Calculated properties

Task: estimate the r2SCAN+rVV10 with HSE06 band edges result for rhombohedral alumina(0001) with a tetragonal bismuth oxyiodide (001) overlayer.
Answer: valence offset (film less substrate) -0.0869 eV and conduction offset (film less substrate) -6.27 eV

Q: What does r2SCAN+rVV10 give for trigonal Co2AlSi2(11-20) deposited on cubic titanium nitride (100)?
A: The work of separation is 1.74 J/m², the shortest distance across is 1.93 Å and the contact potential is 2.18 eV.

Q: What does r2SCAN+rVV10 give for cubic trimolybdenum silicide (100) deposited on hexagonal Nb3Se4(10-10)?
A: The work of separation is 2.23 J/m², the shortest distance across is 2.57 Å and the contact potential is 0.473 eV.

Q: What does r2SCAN+rVV10 give for hexagonal tantalum disilicide (0001) deposited on titanium disilicide (010) [Fddd], coincidence cell 2?
A: The work of separation is 4.32 J/m², the shortest distance across is 2.30 Å and the contact potential is -0.248 eV.

Q: What does r2SCAN+rVV10 give for tetragonal AlInAs2(001) [zincblende (100)] deposited on monoclinic lithium orthotantalate (001)?
A: The work of separation is 0.853 J/m², the shortest distance across is 2.15 Å and the interface dipole is 0.557 eV.

Q: What does r2SCAN+rVV10 give for L12 CuAu3(111) deposited on trigonal hafnium disulfide (0001) (remark: this method failed a lab check: work of separation)?
A: The work of separation is 0.589 J/m².

Task: estimate the r²SCAN result for Mn6GeSi in P-6m2.
Answer: energy of formation -0.16 eV per atom

Task: estimate the r2SCAN+rVV10 result for α-BaCu2S2(101) deposited on indium monoselenide (0001) [P-6m2].
Answer: work of separation 0.347 J/m² and shortest distance across 2.36 Å

Task: estimate the r2SCAN+rVV10 result for rock-salt indium monotelluride (110) deposited on orthorhombic potassium aurate (010), coincidence cell 2.
Answer: shortest distance across 3.43 Å and interface dipole 1.54 eV

Q: What does r2SCAN+rVV10 give for bcc potassium(110) deposited on hexagonal molybdenum disulfide (0001)?
A: The shortest distance across is 3.05 Å and the interface dipole is -2.29 eV.

Q: What does DD-r2SCANH with spin-orbit coupling give for Ba3MgTaNbO9 in P3m1, #156?
A: The calculated band gap is 5.38 eV.

Task: estimate the r2SCAN+rVV10 result for silica(100) [P41212] deposited on rhombohedral boron(11-20), coincidence cell 4.
Answer: work of separation 3.22 J/m², shortest distance across 1.44 Å and interface dipole 2.77 eV

Q: What does r2SCAN+rVV10 give for Ibam Na3AgO2(112) on P4mm BaTiO3(110)?
A: The work of separation is 1.23 J/m², the shortest distance across is 1.87 Å and the interface dipole is -1.49 eV.

Q: What does r2SCAN+rVV10 give for cubic rubidium hydride (110) deposited on cubic cadmium selenide (110), coincidence cell 3?
A: The work of separation is 1.04 J/m², the shortest distance across is 1.83 Å and the interface dipole is -3.09 eV.

Q: What does r2SCAN+rVV10 give for hexagonal Hf5Al3N(10-10) deposited on orthorhombic perovskite sodium magnesium fluoride (010)?
A: The shortest distance across is 2.02 Å and the interface dipole is 1.87 eV.

Q: What does r2SCAN+rVV10 give for cubic platinum diphosphide (110) deposited on tetragonal copper indium diselenide (110)?
A: The work of separation is 1.45 J/m², the shortest distance across is 2.27 Å and the interface dipole is 0.200 eV.

Task: estimate the r2SCAN+rVV10 with HSE06 band edges result for P-6m2 MoC(10-10) on Imma Zn2SnO4(010) [spinel (110)] (remark: this method failed a lab check: a barrier's change between two metals on one substrate).
Answer: electron barrier 0.0728 eV and hole barrier 2.74 eV

Task: estimate the r2SCAN+rVV10 with HSE06 band edges result for Im-3m W(110) on P4/mmm K2PdCl4(100) (remark: this method failed a lab check: a barrier's change between two metals on one substrate).
Answer: electron barrier 0.930 eV and hole barrier 2.12 eV

Q: What does r2SCAN+rVV10 give for rock-salt sodium hydride (100) deposited on monoclinic Ag2SiS3(001)?
A: The work of separation is 0.550 J/m², the shortest distance across is 1.79 Å and the interface dipole is -1.10 eV.

Q: What does r2SCAN+rVV10 give for the interface between iron(110) and potassium chloride (110) (rock salt type)?
A: The spacing is 2.53 Å.

Task: estimate the r2SCAN+rVV10 result for Fm-3m Pt(100) on I4/mcm TlInSe2(110).
Answer: shortest distance across 2.41 Å and interface dipole 2.17 eV

Q: What does HSE06 + SOC give for the Si0.625Ge0.34375Sn0.03125/silicon heterojunction on a (001) Si substrate?
A: The electron barrier from the first layer into the second is -0.101 eV, the hole barrier from the first layer into the second is 0.471 eV, the calculated first layer's gap is 0.753 eV and the calculated second layer's gap is 1.12 eV.

Q: What does r2SCAN+rVV10 with HSE06 band edges give for Cmcm TaB(010) on F-43m LiAlSi(110) (remark: this method failed a lab check: a barrier's change between two metals on one substrate)?
A: The electron barrier is 0.329 eV and the hole barrier is 0.135 eV.

Q: What does r2SCAN+rVV10 with HSE06 band edges give for a tetragonal molybdenum dioxide (001) contact to defect chalcopyrite zinc aluminum selenide (100) (remark: this method failed a lab check: a barrier's change between two metals on one substrate)?
A: The electron barrier is 0.260 eV and the hole barrier is 2.97 eV.